compound	symmetry	system	theory	remark	ΔEf [eV/atom]
CaOF	C2/m, monoclinic	-	SevenNet-0 (machine-learned potential)	-	-2.91
RhSb3S8	R-3m, rhombohedral	2D form, layer number N = 1	mBEEF	doubtful: it includes the strain energy of another functional's geometry	-0.22